Simulation summary

Formula & Symmetry & Case & Functional & Remark & Result \\
\hline
PtS6Sn2 & - & ultrathin sheet & DFT (r2SCAN) & - & ionization potential (IP) 6.66 eV \\
monoclinic Ag2Au2Sn & C2/c & - & optB86b-vdW & - & electronic DOS in a window of about ±0.2 eV centered on the Fermi energy 0.287 states/eV per atom \\
hexagonal FeNi3 & P63/mmc & - & DFT (r2SCAN) & - & ΔHf -0.11 eV/atom \\
Fe3CuN & Pm-3m & - & DFT (LDA) & - & C44 104.8 GPa; maximum local spin moment 1.204 μB; polycrystalline Poisson's ratio ν (Hill average) 0.304; speed of sound (longitudinal, polycrystalline) 7.131 km s⁻¹; shear sound speed (polycrystalline) 3.782 km s⁻¹; elastic Debye temperature θD 592.1 K \\
Ti4CuRh & P4/mmm & - & DFT (r2SCAN) & - & ΔHf -0.38 eV/atom \\
tetragonal Cr4GaZn & P4/nmm & - & DFT-PBEsol & not the ground state; doubtful & lowest zone-center optical phonon frequency (negative if imaginary) -221.2 cm⁻¹ \\
tetragonal BeCd3S4 & I-42m & - & hybrid DFT (HSE06) & - & theoretical E_gap 2.72 eV \\
tetragonal InRu2Y3 & P4/mmm & uniaxial [100] strain of -1% & hybrid DFT (HSE06) & - & mean atomic volume 21.7 A^3/atom \\
rhombohedral BiLaMg2O6 & R3 & - & DFT (r2SCAN) & - & C33 162.8 GPa; C44 60.81 GPa; polycrystalline Poisson's ratio ν (Hill average) 0.268; speed of sound (longitudinal, polycrystalline) 5.545 km s⁻¹; shear sound speed (polycrystalline) 3.121 km s⁻¹; elastic Debye temperature θD 444.7 K \\
cubic Ag2Li & Fd-3m & - & DFT (r2SCAN) & - & theoretical E_gap 0.00 eV \\
CdI2-type NiO2 & - & initial symmetry P-3m1 & DFT (LDA) & - & ΔHf -0.98 eV/atom \\
cubic Cl3FeRb & Pm-3m & - & DFT (r2SCAN) & - & ΔHf -1.50 eV/atom \\
FeMoS4Cl & P4/nmm & - & rVV10 & - & total magnetic moment per atom 0.00 Bohr magnetons per atom \\
tetragonal Al3CuP2Te2 & P-4m2 & - & hybrid DFT (HSE06) & - & theoretical Eg^dir 1.399 eV; G_Hill 34.98 GPa; VRH Young's modulus 89.97 GPa; C11 128.2 GPa; C12 31.62 GPa; C13 53.00 GPa \\
Ba5V5O14 & P-3m1 & +1.5% biaxial strain in the (0001) plane, other dimensions held & DFT (r2SCAN) & - & electronic DOS in a window of about ±0.4 eV centered on the Fermi energy 0.268 states/eV per atom; spin polarization ratio near the Fermi energy 96.55 %; maximum local spin moment 2.050 μB \\
rhombohedral Br2Cl2CsLu & R3m & external pressure of 1.5 GPa & DFT (r2SCAN) & - & cell length a 5.006 angstrom; lattice constant c 26.49 angstrom; mass density 4.666 g cm⁻³; average distance from each atom to its closest neighbor 2.839 angstrom; minimum first-shell coordination distance d_min of Lu 2.554 angstrom; distance from lutetium to the furthest atom in its first coordination sphere 2.944 angstrom \\
cubic AgBiBr6Rb2 & Fm-3m & ε = +2% along [111], all other strain components zero & HSE06@PBE & - & theoretical Eg^dir 3.238 eV \\
La2Pd4Sn3Si & P-4m2 & - & hybrid DFT (HSE06) & - & bulk modulus B0 104 GPa \\
monoclinic NbS5TeW2 & Cm & biaxial ε∥ = -1.5%, (010) plane & GFN1-xTB (tight binding) & - & electronic DOS in a window of about ±0.2 eV centered on the Fermi energy 0.726 states/eV per atom; strain energy 3.191 meV/atom; avg. in-plane stress (+ = tension) -2.074 GPa \\
monoclinic S8Sn2TiV & P2/m & biaxial ε∥ = -1%, (001) plane & HSE06+D3(BJ) & - & total magnetic moment per atom 0.08 Bohr magnetons per atom \\
rhombohedral ordered HgSe0.8Te0.2 & R3m & - & DFT (r2SCAN) & - & ΔHf -0.22 eV/atom \\
tetragonal NiSe4Y5 & I4/m & - & MACE-MPA-0 (machine-learned potential) & - & bulk modulus B0 64 GPa \\
monoclinic AlCo6Ga2 & C2/m & - & MACE-MPA-0 (machine-learned potential) & - & mean atomic volume 11.8 A^3/atom \\
PdTe5 & C2/m & +2% biaxial strain in the (001) plane & DFT (r2SCAN) & - & mean atomic volume 30.6 A^3/atom \\
trigonal Al4As6BGa & P3m1 & - & GFN1-xTB (tight binding) & - & mean atomic volume 20.6 A^3/atom \\
trigonal AlAsIn3P3 & P3m1 & biaxial ε∥ = -1.5%, (0001) plane & DD-r2SCANH & - & theoretical E_gap 1.49 eV \\
tetragonal FeHfInRh & P42/mmc & - & DFT-PBEsol & - & mean atomic volume 15.4 A^3/atom \\
trigonal BrIrTe & P3m1 & - & DD-RSH-CAM & - & theoretical E_gap 2.02 eV \\
monoclinic Br2Cl2Ge & C2/c & external pressure of 6 GPa & HSE06+D3 & - & distance from chlorine to the furthest atom in its first coordination sphere 2.106 angstrom; relative volume change -32.84 % \\
monoclinic C3H5AuClN & P21/m & - & r2SCAN+D3(BJ) & - & hole conductivity effective mass (directional harmonic mean) 3.356 mₑ \\
Co7Ag & Fm-3m & - & DFT-PBEsol & without LO-TO splitting & highest Γ-point phonon frequency 309 cm⁻¹ \\
Cd3SnZnSe5 & R3m & - & DFT (r2SCAN) & - & electronic DOS in a window of about ±0.2 eV centered on the Fermi energy 0.122 states/eV per atom \\